Computed values

crystal & space group & method & remark & net spin moment [Bohr magnetons per atom] \\
\hline
HMnNaO & Cc & r²SCAN & - & 0.0 \\
CrFe2O6Tc & P1 & r2SCAN+U & - & 0.5 \\
EuZr4S5 & R-3m & r²SCAN & the magnetic order is undecided & 0.7 \\
BeCo2Pd2 & I4/mmm & r²SCAN & - & 0.0 \\
ordered CsSn0.5Ge0.5Br3 & Cm & r2SCAN+rVV10 & - & 0.0 \\
Ac2CuO6Tc & P-1 & r²SCAN & - & 0.0 \\
HLa3O5Sb & R3m & r2SCAN+rVV10 & - & 0.0 \\
GaK2NaP2 & Ibam & PBE & - & 0.0 \\